reactant complex of the gas-phase ligand exchange NbH3Cp2 + AlH3 → NbH4Cp + AlH2Cp, singlet | ωB97X-D3(BJ) | Nb-C bond length (bond that breaks during the reaction): 2.37 Å | Nb-C Mayer bond order (bond broken by the reaction): 2.19 | Al-H bond length (bond that breaks during the reaction): 1.61 Å | Al-H Mayer bond order (bond broken by the reaction): 0.92 | Nb-H bond distance (bond that forms during the reaction): 3.42 Å | Mayer bond order of the Nb–H bond formed in the reaction: 0.04